First-principles data

4H-SiC [P63mc], Be on Si's site next to Ti on Si's site, 4H polytype, charge -1, spin 1/2, on the hexagonal site of Si and the quasi-cubic site of Si, about C1 symmetry, nucleus: Si with 4 C at 1.86 to 1.90 Å, 1.86 Å from the atom with the most spin, the 3rd highest in isotropic coupling's size of 3 such; PBEsol on HSE06 geometries (remark: the isotropic part lacks core polarization); isotropic ²⁹Si hyperfine coupling a 15.7 MHz; axial ²⁹Si hyperfine coupling b (A∥ = a + 2b) 0.15 MHz
diamond cubic Si [Fd-3m], Au on Si's site next to interstitial Na, charge +1, spin 1/2, about Cs symmetry, nucleus: Si with 4 Si at 2.35 to 2.36 Å, 3.77 Å from the atom with the most spin, mean of 2 alike; r2SCAN on HSE06 geometries (remark: the ground state is unsure; the isotropic part lacks core polarization); isotropic ²⁹Si hyperfine coupling a -19.1 MHz; axial ²⁹Si hyperfine coupling b (A∥ = a + 2b) -4.55 MHz
β-silicon nitride [P6₃/m], point defect Ag_Si, charge 0, spin 3/2, about Cs symmetry, nucleus: Si with 4 N at 1.72 to 1.73 Å, 1.73 Å from the atom with the most spin, the higher in axial coupling's size of 2 such; HSE (remark: the isotropic part lacks core polarization); isotropic ²⁹Si hyperfine coupling a 8.48 MHz; axial ²⁹Si hyperfine coupling b (A∥ = a + 2b) -0.45 MHz